First-principles data

Within DFT (r2SCAN), beta-aluminum hydride (remark: without LO-TO splitting) is found to have a highest optical phonon frequency at Γ of 1996 cm^-1.

Within r2SCAN+U, BiCo2BP2O10 [P21/m] (remark: without LO-TO splitting) is found to have a highest optical phonon frequency at Γ of 1164 cm^-1.

Cu2OCl2 [Fddd] was studied in DFT (r2SCAN) (remark: without LO-TO splitting), where its highest optical phonon frequency at Γ equals 560 cm^-1.

Sm2ReO5 [P4/n] was studied in DFT (r2SCAN) (remark: without LO-TO splitting), where its highest optical phonon frequency at Γ equals 779 cm^-1.